DFT results

When MnO6Ti2Zn (space group R3, no. 146) is calculated with HSE06, on the structure from r2SCAN+U, the high-frequency dielectric constant is 4.97.